Within r2SCAN+rVV10, a C atom (in C10H14CuO4; bonded to O and 2 C, and to Mo of the surface; one of 2 alike) of the adsorbed product of the step Cu(acac)2 → Cu(acac)* + acac* on bare Mo(110) (coverage 0.89 per nm²) (remark: the product may have lower forms) is found to have a bond length C-O of 1.37 Å, a shortest bond length C-C of 1.46 Å, a longest bond length C-C of 1.51 Å, a bond length C-Mo (to the surface) of 2.53 Å and a height above the adsorbate-free surface's top heavy atom of 2.1 Å.
gaseous NbF5(OH2) (name: aquapentafluoroniobium) was studied in binary-encounter-Bethe (BEB) theory on Hartree-Fock orbitals with an ωB97M-V threshold (remark: not checked against measurements; its ionization threshold is unsure; Hartree-Fock's electronic state may differ from DFT's), where its electron-impact ionization rate coefficient (Maxwellian electrons, kT = 2 eV) equals 1.2e-17 m³/s, its electron-impact ionization rate coefficient (Maxwellian electrons, kT = 3 eV) equals 2.5e-16 m³/s, its electron-impact ionization rate coefficient (Maxwellian electrons, kT = 5 eV) equals 3.6e-15 m³/s and its electron-impact ionization rate coefficient (Maxwellian electrons, kT = 10 eV) equals 3.4e-14 m³/s.